1. H interstitial near the interface of SiO2 and Si0.75Ge0.25(110) strained to Si, 0.1 Å into the Si0.75Ge0.25 from interface 2, bonded to 1 O at charge +1, bonded to 1 Si at charge -1: HSE06 hybrid DFT (remark: one site in one model; a metastable level; its depth differs with its charge; this method missed its lab check) Fermi level position above the Si0.75Ge0.25 VBM where the stable charge state changes between +1 and 0 0.89 eV, trap level (+1/0) below EC of Si0.75Ge0.25 0.00 eV, (+1/0) charge transition level above the a-SiO2 VBM 4.76 eV, trap level (+1/0) below EC of a-SiO2 2.71 eV
2. interstitial H near the interface of HfO2/SiO2 on Si0.75Ge0.25(001) strained to Si, 6.6 Å into the Si0.75Ge0.25 from interface 4, the lower (001) face of Si0.75Ge0.25 against SiO2, bonded to 2 Si at charge +1, bonded to 1 Si at charge -1: HSE06 hybrid DFT (remark: one site in one model; this method missed its lab check) Fermi level position above the Si0.75Ge0.25 VBM where the stable charge state changes between +1 and -1 0.50 eV, trap level (+1/-1) below EC of Si0.75Ge0.25 0.41 eV, (+1/-1) charge transition level above the a-HfO2 VBM 3.98 eV, trap level (+1/-1) below EC of a-HfO2 1.58 eV, (+1/-1) charge transition level above the a-SiO2 VBM 4.55 eV, trap level (+1/-1) below EC of a-SiO2 2.93 eV